crystal & space group & theory & E_g (r2SCAN, no SOC) [eV] \\
\hline
C7H4N2O2Se & P21 & r2SCAN & 2.24 \\
Mg3ZnS4 & P-43m & r2SCAN & 3.58 \\
tetragonal Pd2OF2 & No. 141 & r2SCAN & 1.22 \\
MgZrIrIn & F-43m & r2SCAN & 0.89 \\
SrSc2S4 & Cmcm & r2SCAN & 1.23 \\
KNaCdSnS4 & I-4 & r2SCAN & 2.47 \\
monoclinic LiGa2NbO6 & No. 15 & r2SCAN & 3.80 \\
orthorhombic La2CuScS5 & No. 36 & r2SCAN & 0.43 \\
tetragonal CuAuAl2S4 & No. 121 & r2SCAN & 1.40 \\
trigonal NaTl3Be2F8 & No. 164 & r2SCAN & 4.56 \\
monoclinic C16H19OP & No. 7 & r2SCAN & 4.21 \\
triclinic RbHg2InF8 & No. 2 & r2SCAN & 2.65 \\
C14H24Ag2F4O4S4 & P-1 & r2SCAN & 3.78 \\
SrY2Si3O10 & P-1 & r2SCAN & 5.75 \\
CsRbPdS2 & Imm2 & r2SCAN & 1.30 \\
monoclinic SrTe2 & No. 15 & r2SCAN & 0.35 \\
rhombohedral Ag3PS3 & No. 161 & r2SCAN & 1.47 \\
Fr2PoCl6 & Fm-3m & r2SCAN & 3.58 \\
monoclinic C10H13N3O3 & No. 4 & r2SCAN & 1.83 \\
Ca3GeO4Cl2 & Pnma & r2SCAN & 5.02 \\
monoclinic Cs2Rb3ReO6 & No. 12 & r2SCAN & 2.61 \\
monoclinic Ba2GaGeN & No. 11 & r2SCAN & 0.12 \\
triclinic ScPSe3S & No. 2 & r2SCAN & 1.44 \\
triclinic AlC3NH8Cl2 & No. 2 & r2SCAN & 6.12 \\
monoclinic Cs4Sb2S5 & No. 8 & r2SCAN & 2.59 \\
tetragonal KNaSeO4 & No. 82 & r2SCAN & 4.69 \\
triclinic CdSnGe2Cl8 & No. 2 & r2SCAN & 2.80 \\
triclinic C22H4F8O2 & No. 2 & r2SCAN & 1.88 \\
cubic Ba2BiSbO6 & - & r2SCAN & 2.21 \\
C14H9N3O3 & P21 & r2SCAN & 2.22 \\
tetragonal RbTlUO4 & No. 107 & r2SCAN & 2.11 \\
monoclinic NaAgS5 & No. 13 & r2SCAN & 1.51 \\